amorphous 1:2:1 indium-gallium-zinc oxide, Ga atom (with a share of the trapped electrons; neighbours O at 1.85, 1.87 and 1.95 Å; nearest metal In at 2.56 Å; 1.63 Å from the defect) at an O vacancy (charge 0; the missing O was bonded to 1 In, 2 Ga and 1 Zn; nearest metals Ga at 1.6 Å, In at 1.7 Å, Ga at 2.1 Å, Zn at 2.5 Å and Zn at 3.6 Å) by r2SCAN ΔSCF (remark: not checked against measurements; a learned potential made the glass) → XPS chemical shift ΔE_b of the Ga 2p level relative to its mean in the defect-free film -0.71 eV
Ti2CN [I41/amd, No. 141], Ru_i migration, alloy with ordered site occupancies by HSE06 on r2SCAN geometries (remark: not checked against measurements; a hybrid on so coarse a k-mesh is unreliable in a metal) → energy barrier for migration parallel to [100] 0.84 eV
hydroxylated (-111) surface of monoclinic HfO2 with 2.3 terminal OH/nm² and 2.3 bridging OH/nm², band of the skeletal bend at C bonded to Mo and O (mixed with the skeletal bend at Mo bonded to five C and O; the 2nd highest in wavenumber of 3 such; one mode per cell) at the reacting site after the step Mo(CO)6 → Mo(CO)5* + CO, A_cell = 1.3 nm² by PBEsol (remark: not checked against measurements; the product may have lower forms; rough, from few k-points) → in-plane infrared intensity I_x + I_y per cell 6.9 km/mol
Σ37 (750)[001] symmetric tilt grain boundary in fcc Al by r2SCAN → closest Al-Al approach 2.52 Å
reaction Ru(EtCp)(dmpd)* → Ru(cyclo[C(CHCH3)CHCHCHCH])(dmpd)* + H* on Ru(0001) precovered with 3.8 NH per nm², 1.59 nm² cell, dmpd: 2,4-dimethylpentadienyl by harmonic transition-state theory on RPBE//rev-vdW-DF2 (remark: any barrier to entering the layer is left out; may be too fast, as any rise to the separated fragments isn't counted) → log10 of the reactive sticking probability at 300 °C, assuming no blocking by the layer -22.2
Ge–H bond cleavage in GeH3-H by HF in aqueous solution, with 3 extra water molecules treated explicitly, 1 mol L⁻¹ etchant, direct pathway involving no adduct by ωB97M-V/SMD//B3LYP-D4 (remark: this method missed its lab check; the change with temperature is unreliable; ωB97M-V's barriers for Ge and SiGe are far above those from measured etch rates) → Gibbs free energy of activation ΔG‡ at 80 °C for the greatest climb from the reactants or any previously reached minimum 150.3 kJ/mol, log₁₀(k_TST/s⁻¹) per bond (80 °C, [etchant] = 1 M) -9.4
transition state of the gas-phase oxidative addition MoCp(CO)(NO) + SiH2Cl2 → Mo(SiH2Cl)CpCl(CO)(NO), singlet reaction channel by ωB97X-D3(BJ) → unsigned imaginary frequency ν_i 98 cm⁻¹, Hirshfeld fragment charge (first reactant) 0.09 e
gas-phase ion-pair formation e⁻ + InMe(NH2) → InMe⁺ + NH2⁻ + e⁻ by CCSD(T)//ωB97X-D3(BJ) (remark: not checked against measurements) → thermochemical onset at 0 K 8.29 eV
4H-SiC [P63mc], O on C's site next to interstitial H, 4H polytype, charge -1, C1 symmetry, atom: the defect's H, with 2 Si as neighbours by r2SCAN → bond angle θ(Si-H-Si) 131 °
amorphous 1:3:6 indium-gallium-zinc oxide, O atom (of a hydroxyl; neighbours Ga at 2.01 Å (which has 4 O), Zn at 2.07 Å (4 O), In at 2.27 Å (5 O); H at 1.013 Å; 1.01 Å from the defect) at interstitial H (charge +1; as a hydroxyl; nearest metals Ga at 2.4 Å, In at 2.6 Å, In at 2.6 Å, Zn at 2.7 Å and Zn at 2.9 Å) by HSE06 ΔSCF on r2SCAN geometries (remark: a learned potential made the glass; without the cell's charged background, about 0.2 eV higher per unit of positive charge) → XPS chemical shift ΔE_b of the O 1s level relative to its mean in the defect-free film 1.55 eV
P42/nmc tetragonal Hf0.5Zr0.5O2, Ga on 6.25% of cation sites, compensating O vacancies on 1.56% of O sites, lattice-matched to the polar phase's (111) plane under 0% biaxial strain, own minimum-energy orientation, cation disorder from a single Hf15Zr15Ga2O63 SQS by HSE06 on r2SCAN+rVV10 geometries (remark: not checked against measurements; the tetragonal cell is distorted, and is tetragonal only on average) → computed E_gap (counting any defect levels) 5.79 eV
MgO [Fm-3m], interstitial B, in the growth that favours it most, with chemical potentials relative to the elements of -0.05 eV for B by r2SCAN with HSE06 band edges (remark: a lower state may be missing; an unsure finite-size correction; not checked against measurements) → formation energy at the VBM for charge state +3 -5.51 eV, formation energy for E_F in the middle of the band gap 4.30 eV
NO/W(110), clean surface, coverage 0.88 per nm², reacted: split into N (on W) and O (on W), 1 N-O bond opened by vdW-DF2 (remark: the same calculation in r2SCAN+rVV10 missed its lab check; other products may be lower) → reactive adsorption energy from the gas (negative if exothermic) -6.74 eV
amorphous In-Ga oxide (In:Ga = 1:5), O atom (bonded to 3 Ga; 1.90 Å from the defect) at interstitial H (charge +1; as a hydroxyl; nearest metals Ga at 2.4 Å, Ga at 2.5 Å, In at 2.7 Å, Ga at 2.8 Å and Ga at 3.0 Å) by r2SCAN (remark: not checked against measurements; a learned potential made the glass; without the cell's charged background, about 0.2 eV higher per unit of positive charge; with the core hole its sign may differ) → initial-state O 1s core-level binding energy shift relative to the O average in the defect-free film 0.18 eV, initial-state O 1s core-level binding energy shift relative to the same atom in the defect-free structure 0.12 eV
Si–N bond cleavage in the silicon oxynitride cluster model Si(OSiH3)3-NHSiH3 by HF2⁻ in aqueous solution, 3 added explicit waters, c(etchant) = 1 mol/L, along the associative path by ωB97M-V/SMD//B3LYP-D4 (remark: this method missed its lab check; ωB97M-V's Si-N barriers are far below those from measured etch rates) → contribution of the gas-phase electronic energy to Δ‡G at T = 25 °C -103.4 kJ/mol, solvation contribution to the Gibbs free energy of activation (implicit solvent, 25 °C) 70.2 kJ/mol, ZPE part of the Gibbs barrier (25 °C) 15.4 kJ/mol, thermal enthalpy term in the activation free energy at 25 °C -4.1 kJ/mol, −TΔ‡S (25 °C) 67.1 kJ/mol
TaN(100) (cubic, clean, distorted), S atom (bonded to H and C, and to Ta of the surface) of intact adsorbed EtSH, adsorbate coverage of 0.65 per nm² by PBEsol ΔSCF on r2SCAN+rVV10 geometries (remark: not checked against measurements; the thin slab distorts; the surface is metastable, as it has a lower form; the slab is probably too thin, so it may be 0.4 eV off) → core-level S 2p3/2 binding-energy shift (relative to S bonded to H and C in gaseous EtSH, after adding the adsorbate-free surface's work function) -1.54 eV